Calculated properties

isolated neutral Tc–In atom pair, most stable electronic state found by scalar-relativistic r2SCAN -> ε<sub>HOMO</sub>(R = 0.35 Å) -4.55 eV, ε<sub>HOMO</sub>(R = 0.4 Å) -4.89 eV, ε<sub>HOMO</sub>(R = 0.45 Å) -4.85 eV, ε<sub>HOMO</sub>(R = 0.5 Å) -4.36 eV, ε<sub>HOMO</sub>(R = 0.6 Å) -5.04 eV, ε<sub>HOMO</sub>(R = 0.7 Å) -4.63 eV
[SiO<sub>2</sub>(C<sub>2</sub>H<sub>5</sub>O<sub>2</sub>)(OH)]²⁻(aq), tetrahedral, singlet, ligand bound by 1 alcohol O, protonated at alcohol O; ligand, in any protonation state: ethylene glycol by ωB97M-V/SMD//B3LYP-D4 with no outer waters -> IAO partial charge of Si 1.78 e, intrinsic atomic orbital charge on the ethylene glycol ligand -0.72 e, IAO charge q(O<sub>oxo</sub>), mean per ligand -1.24 e, IAO partial charge of the OH ligand -0.56 e, max q<sub>IAO</sub>(H) 0.396 e
amorphous In-Ga-Zn-O (In:Ga:Zn = 1:3:2), In atom (bonded to 5 O; 3.69 Å from the defect) at interstitial H (charge -1; as H on metal; nearest metals Zn at 1.6 Å, Ga at 2.2 Å, Zn at 2.7 Å, Ga at 2.9 Å and In at 3.0 Å) by r2SCAN meta-GGA (remark: not checked against measurements; a learned potential made the glass; usually not the lowest form at this charge; without the cell's charged background, about 0.2 eV higher per unit of positive charge; with the core hole its sign may differ) -> initial-state ΔBE(In 1s) vs. the In mean in the defect-free film 0.55 eV, In 1s binding energy shift in the initial-state approximation, relative to the same atom without the defect 0.22 eV
oxygen vacancy in amorphous mixed In–Zn oxide, metal ratio In:Zn = 1:2, model 5 (156 atoms/cell), Fermi level at E<sub>C</sub>, reservoir ½O<sub>2</sub> by DD-PBE0 (remark: a learned potential made the glass; not checked against measurements; the highest saddle's energy is only estimated) -> combined formation (lowest) and long-range migration energy, E<sub>f</sub> + E<sub>b</sub>, in the +2 charge state 3.67 eV
isolated neutral As–Te atom pair, lowest state found, classical two-body scattering using the repulsive portion of V(R), COM collision energy by scalar-relativistic PBE0 (remark: not checked against measurements) -> cross section for momentum transfer at an energy of 100 eV 4.88 Å², cross section for momentum transfer at an energy of 300 eV 3.07 Å², cross section for momentum transfer at an energy of 1000 eV 1.71 Å², cross section for momentum transfer at an energy of 3000 eV 0.894 Å²
amorphous SiO<sub>2</sub> surface with an OH density of 4.1 nm⁻², reaction O-H* + Ru(acac)3 → O-Ru(acac)2* + Hacac (Ru(acac)3 = tris(acetylacetonato)ruthenium) at a full inhibitor layer of (dimethylamino)trimethylsilane (bound by SiMe3(NMe2) + H* → SiC3H9* + C2H7N; 2.8 per nm²), 1.45 nm² supercell by HSE06-D3(BJ)//r2SCAN+rVV10 (remark: not checked against measurements; crowded by its periodic images; from a constrained structure, not a true saddle; one patch of a glass that a learned potential made; the slab has a lower form) -> activation barrier from the adsorbed state 4.04 eV
zinc-blende GaAs (F-43m), Ge migration by the vacancy mechanism, path: the lowest for long-range travel, on Ga's site, paired with a vacancy of Ga, charge -2 by DFT (PBEsol) (remark: the same calculation in r2SCAN missed its lab check) -> ΔP<sub>min</sub>, lowest principal value of the transition-state elastic dipole tensor less the orientational average of the ground-state one (P > 0 for expansion) -8.8 eV, intermediate principal value of the saddle-point elastic dipole tensor relative to the orientation-averaged ground state (positive = expansive) 3.4 eV, largest principal value of the saddle-point elastic dipole tensor relative to the orientationally averaged ground-state dipole tensor (positive for lattice expansion) 7.6 eV
the gas-phase dissociative ionization e⁻ + Al(O)Me → AlMe + O⁺ + 2 e⁻ by ωB97M-V//ωB97X-D3(BJ) (remark: not checked against measurements) -> reaction threshold energy from thermochemistry at 0 K 18.92 eV
dissociation of adsorbed Al(CH<sub>3</sub>)<sub>2</sub>Cl into adsorbed Al(CH<sub>3</sub>)<sub>2</sub> and Cl on the Al/Rh-terminated RhAl(110) surface by RPBE//rev-vdW-DF2 (remark: this method puts whole depositions too far uphill) -> ΔE of reaction with adsorbates at infinite separation 0.13 eV
gaseous Ir(SiH3), name: (silyl)iridium by binary-encounter-Bethe (BEB) theory on Hartree-Fock orbitals with an ωB97M-V threshold (remark: not checked against measurements; Hartree-Fock's electronic state may differ from DFT's) -> total ionization cross section at an incident electron energy of 10 eV 0.214 Å², total ionization cross section at an incident electron energy of 12 eV 1.02 Å², total ionization cross section at an incident electron energy of 15 eV 2.96 Å², total ionization cross section at an incident electron energy of 20 eV 5.75 Å², total ionization cross section at an incident electron energy of 30 eV 9.12 Å², total ionization cross section at an incident electron energy of 50 eV 11.2 Å²
polar orthorhombic (Pca21) Hf0.5Zr0.5O2 with Gd on 12.5% of the cation sites and Ta on 12.5% of the cation sites, stress-free, one quasi-random Hf12Zr12Gd4Ta4O64 cell, single domain, axis 1 the long one and 3 along the polarization as counted from fluorite by HSE06 hybrid DFT (remark: not checked against measurements) -> d33 -2.6 pm/V, d31 -8.9 pm/V, d32 -1.7 pm/V, d15 -6.3 pm/V, d24 7.2 pm/V, d33,f (clamped film, along c) -4.91 pm/V
MgCu2-type LuAl<sub>2</sub> by TASK (remark: not checked against measurements) -> total Fermi surface area, summed over both spins 21.4 Å⁻², ⟨v<sub>F</sub>⟩ 6.02 ×10⁵ m/s, density of states at the Fermi level 0.488 states/(eV atom)
gas-phase dissociative ionization e⁻ + RhCp(CO)(NMe3) → Rh(CO)(NMe3)⁺ + Cp + 2 e⁻ by B2GP-PLYP-D3(BJ)//ωB97X-D3(BJ) (remark: not checked against measurements; a ground state's spin is unsure) -> reaction threshold energy from thermochemistry at 0 K 10.01 eV
rhombohedral LaAlO3 (R-3c), Mg on Al's site, in its lowest form at each charge by HSE06 hybrid DFT (remark: rough, as the host's stress is far from linear; the supercell may bias an open shell's anisotropy; not checked against measurements) -> strain derivative of the formation energy in charge state 0 under tensile biaxial strain in the (001) plane -203 meV/%, rate of change of the formation energy with uniaxial-stress tensile strain along [100], q = 0, lowest value over orientations -55 meV/%, strain derivative of the defect formation energy for uniaxial stress along [100] (tensile strain positive), charge state 0, maximum over defect orientations -39 meV/%
β-Si<sub>3</sub>N<sub>4</sub> (P6<sub>3</sub>/m), As in an interstitial position (As<sub>i</sub>) by HSE06 hybrid DFT (remark: a lower state may be missing; a charge may not be stable; a further charge may be stable; the carriers may be the host's own; this method missed its lab check) -> q<sub>max</sub> (stable charge states) 3 e
cyclo[C(CHCH<sub>3</sub>)CHCHCHCH](ads) + O(ads) → cyclo[C(CHCH<sub>2</sub>)CHCHCHCH](ads) + OH(ads) on Ir(111) by optB88-vdW//rev-vdW-DF2 (remark: the same calculation in rev-vdW-DF2 missed its lab check; a lower path, on which other bonds change too, may exist) -> transition-state energy relative to the separately adsorbed reactants 1.60 eV